optB88-vdW//rev-vdW-DF2 predicts that RuO(C2H4)F3* → RuOF3* + C2H4* on Ru(0001) (remark: the same calculation in rev-vdW-DF2 missed its lab check; only an estimate, as no saddle converged; further bonds break past the saddle) has an activation barrier from the adsorbed reactant of 0.41 eV.
rev-vdW-DF2 predicts that CH3NH_ads → CH2NH_ads + H_ads on silicon-terminated tetragonal MoSi2(112) (remark: this method missed its lab check) has an activation barrier from the adsorbed reactant of 1.22 eV.
rev-vdW-DF2 predicts that the reaction Mo(C2H4)Cp2Cl* → MoCp2Cl* + C2H4* on Mo(110) (remark: this method missed its lab check) has an activation barrier from the adsorbed reactant of 0.51 eV.
r2SCAN+rVV10//rev-vdW-DF2 predicts that the reaction CH3CNC(CH2)CH2* → CH2C(CH2)NCCH2* + H* on Al-terminated θ-CuAl2(001) (remark: the same calculation in rev-vdW-DF2 missed its lab check; the surface itself rearranges) has an activation barrier from the adsorbed reactant of 0.96 eV.
optB88-vdW//rev-vdW-DF2 gives CH2NH(ads) → CH2(ads) + NH(ads) on NiSi(010) (Ni–Si termination, axis order b < a < c) (remark: the same calculation in rev-vdW-DF2 missed its lab check) an activation barrier from the adsorbed reactant of 1.66 eV and an energy of the transition state relative to the gas-phase reactant of -0.77 eV.
optB88-vdW//rev-vdW-DF2 predicts that CH3CHOH* dissociation to CH3CHO* + H* at the (111) surface of rhodium (remark: the same calculation in rev-vdW-DF2 missed its lab check) has an activation barrier from the adsorbed reactant of 0.73 eV.
RPBE//rev-vdW-DF2 predicts that the dissociation of SiHOCH3* into SiOCH3* and H* on the Si-terminated HfSi(210) surface (lattice parameters b < c < a) has an activation barrier from the adsorbed reactant of 0.57 eV.
rev-vdW-DF2 predicts that Ir(cyclo-CCHCHCHCH)* → Ir* + cyclo-CCHCHCHCH* on Ir(111) (remark: this method missed its lab check) has an activation barrier from the adsorbed reactant of 1.00 eV.
rev-vdW-DF2 predicts that the elementary step CH2CCHCCH2* → CH2CCH* + CH2C* on Al3Sc(111) with mixed Al/Sc termination (remark: this method missed its lab check) has an activation barrier from the adsorbed reactant of 1.09 eV.
RPBE//rev-vdW-DF2 gives the reaction Al(iPr-amd)(C2H5)* → Al(iPr-amd)* + C2H5* on Al/Ni-terminated NiAl(110) (iPr-amd: N,N'-diisopropylacetamidinate) an activation barrier from the adsorbed reactant of 0.44 eV.
RPBE//rev-vdW-DF2 predicts that the elementary step CH3CH(C)CH3* → CH3C(C)CH3* + H* at the Al/Co-terminated (110) surface of CoAl has an activation barrier from the adsorbed reactant of 0.79 eV.
r2SCAN+rVV10//rev-vdW-DF2 gives the reaction SiBr3I* → SiBr3* + I* on Si-terminated C49-TiSi2(021) (axes a < c < b) (remark: the same calculation in rev-vdW-DF2 missed its lab check) an activation barrier from the adsorbed reactant of 0.07 eV and an energy of the transition state relative to the gas-phase reactant of -0.42 eV.